According to HSE06+D3, HfSn2S2Se4 (space group Cm) (+1.6% uniaxial strain along [010]) has a theoretical E_gap of 1.3 eV. At the DFT (PBEsol) level, WPd₂NiGe₂ (space group P4̄m2) (at 6 GPa) shows an average volume per atom of 14 Å^3/atom. According to MACE-MPA-0 (machine-learned potential), CaCuAs (space group I41md) has an elastic modulus C44 of 30.70 GPa, a ν_H of 0.278, an isotropic aggregate V_P of 4.758 km/s, a v_t (polycrystal) of 2.638 km/s and an elastic-constant Debye temperature T_D of 319.3 K. At the DFT (PBEsol) level, MgCu₄In (space group F4̄3m) shows a ΔH_f of -0.1 eV/atom.